r2SCAN meta-GGA run on SrAl2O4 [#173] finished: one-dimensional rms displacement of Sr atoms at 298 K = 0.097 Å, one-dimensional rms displacement of Al atoms at 298 K = 0.075 Å, one-dimensional rms displacement of O atoms at 298 K = 0.106 Å
r2SCAN meta-GGA run on Ba3Sc2TeO9 [#186] finished: one-dimensional rms displacement of Ba atoms at 298 K = 0.090 Å, one-dimensional rms displacement of Sc atoms at 298 K = 0.065 Å, one-dimensional rms displacement of Te atoms at 298 K = 0.059 Å, one-dimensional rms displacement of O atoms at 298 K = 0.101 Å
r2SCAN meta-GGA run on CuAlSnS4 [#74] finished: one-dimensional rms displacement of Cu atoms at 298 K = 0.108 Å, one-dimensional rms displacement of Al atoms at 298 K = 0.088 Å, one-dimensional rms displacement of Sn atoms at 298 K = 0.082 Å, one-dimensional rms displacement of S atoms at 298 K = 0.080 Å
r²SCAN+U run on Sr3FeRhO6 [#167] finished: one-dimensional rms displacement of Sr atoms at 298 K = 0.074 Å, one-dimensional rms displacement of Fe atoms at 298 K = 0.067 Å, one-dimensional rms displacement of Rh atoms at 298 K = 0.055 Å, one-dimensional rms displacement of O atoms at 298 K = 0.082 Å
r²SCAN+U run on Ni5O8 [#12] finished: one-dimensional rms displacement of Ni atoms at 298 K = 0.058 Å, one-dimensional rms displacement of O atoms at 298 K = 0.068 Å
r2SCAN meta-GGA run on OsSbSe [#14] finished: one-dimensional rms displacement of Os atoms at 298 K = 0.051 Å, one-dimensional rms displacement of Sb atoms at 298 K = 0.059 Å, one-dimensional rms displacement of Se atoms at 298 K = 0.058 Å
r²SCAN+rVV10 run on Ag2In2TeSe3 [#5] finished: one-dimensional rms displacement of Ag atoms at 298 K = 0.206 Å, one-dimensional rms displacement of In atoms at 298 K = 0.138 Å, one-dimensional rms displacement of Te atoms at 298 K = 0.144 Å, one-dimensional rms displacement of Se atoms at 298 K = 0.145 Å
r²SCAN+rVV10 run on LaAgTe2 [#14] finished: one-dimensional rms displacement of Ag atoms at 298 K = 0.138 Å, one-dimensional rms displacement of La atoms at 298 K = 0.106 Å, one-dimensional rms displacement of Te atoms at 298 K = 0.106 Å